1. ThSbTe (P4/nmm), pair: Sb Te: PET-MAD, in a cluster expansion on structures that the potential relaxed and DFT didn't (remark: or higher) temperature of full disorder by a learned potential's cluster expansion 4000 K
2. orthorhombic SrMg₄Zn (Cmcm), pair: Mg Zn: PET-MAD, in a cluster expansion on structures that the potential relaxed and DFT didn't (remark: or higher, for two elements that lie mostly apart) temperature of full disorder by a learned potential's cluster expansion 4000 K